First-principles data

Compound, System, Method, Remark, Adsorption-induced vacuum level shift ΔE_vac (relative to the surface without adsorbate) [eV]
bare α-Al2O3(0001), "intact adsorbed SiMe3(NMe2), coverage 0.73 per nm²", r2SCAN on r2SCAN+rVV10 geometries, -, -0.67
(101) surface of α-cristobalite SiO2 with a single-silanol density of 4.9 nm⁻², "adsorbed product of the step O-SiH2I* + H2O → O-SiH2(OH)* + HI (earlier: SiH2I2 binds at O-H and loses I as HI), surface coverage 0.61 nm⁻²", r2SCAN on r2SCAN+rVV10 geometries, the product may have lower forms, -0.08
amorphous HfO2 with 6.7 OH per nm², "intact adsorbed trimethyl(pyrrolidino)silane, coverage 0.84 per nm²", r2SCAN on r2SCAN+rVV10 geometries, "one small patch, and a learned potential made the glass", -0.34